Simulation summary

DD-PBE0 on HSE06 geometries run on BN (F-43m), substitutional Ni impurity at the B site, charge 0, spin 3/2, about Td symmetry, nucleus: B with 4 N at 1.53 to 1.58 Å, 2.6 Å from the atom with the most spin, mean of 12 alike (remark: the sign means little, as η is near 1) finished: ¹¹B quadrupolar coupling constant CQ = 0.22 MHz